Simulation summary

* monoclinic MgNiHfTi₃O₁₀ [P2/m, no. 10]: DFT-HSE06 theoretical smallest valence-to-conduction band separation at the same k-point 3.55 eV, ρ_calc 5.00 g/cm³, energy relative to the most stable decomposition products 42 meV/atom
* KZr30Ge6Si2N10Te4 [P2/m]: DFT-r2SCAN formation enthalpy -1.29 eV atom⁻¹